First-principles data

Q: What does PET-MAD-S 1.6 (machine-learned potential) give for Cu2B2STeSe2 (space group C2)?
A: The bulk modulus is 91 GPa.

Q: What does PBEsol give for CsRbZnTe (space group F-43m, No. 216)?
A: The mean atomic volume is 39.8 Å³/atom.

Q: What does r2SCAN give for TaAlRu3 (space group Cmcm, No. 63)?
A: The DOS within ~0.2 eV of E_F is 0.517 states/eV per atom.

Task: estimate the CHGNet 0.3.0 (machine-learned potential) result for Ba2MgInZn2Ga4 (space group C222, No. 21) (-0.5% isotropic strain within the (001) plane).
Answer: mean atomic volume 24.5 Å³/atom

Q: What does MS-B86bl give for HfV3P2 (space group I4mm, No. 107)?
A: The mean atomic volume is 14.0 Å³/atom.

Task: estimate the HSE06 result for Tl4SiGe3P4 (space group Cm, No. 8) (fixed Al4SiGe3P4 cell).
Answer: calculated band gap 0.75 eV

Task: estimate the r2SCAN result for chalcopyrite CuBSe2 (space group I-42d) (-4.5% biaxial strain in the (100) plane, other dimensions held) (remark: without LO-TO splitting).
Answer: highest-frequency Γ mode without LO–TO splitting 649 cm^-1

Task: estimate the r2SCAN result for TaRu5 (space group P-62m, No. 189).
Answer: DOS within ~0.2 eV of E_F 1.014 states/eV per atom

Q: What does optB86b-vdW give for BeCd2ZnS4 (space group R3m, No. 160) (under uniaxial strain of +2.4% in the [11-20] direction)?
A: The calculated lowest direct bandgap is 1.465 eV.

Task: estimate the PET-OMAD-S (machine-learned potential) result for TiMoC (space group Cm) (remark: without LO-TO splitting).
Answer: highest-frequency Γ mode without LO–TO splitting 703 cm^-1

Q: What does DD-PBE0 give for Sn3GeO8 (space group P-4m2, No. 115) (+2% isotropic strain within the (110) plane)?
A: The calculated lowest direct bandgap is 3.866 eV.

Task: estimate the PET-OMat-S (machine-learned potential) result for FeCo3Mn4 (space group Im-3m, No. 229).
Answer: lowest ω_opt(Γ) (< 0 if imaginary) 173.7 cm^-1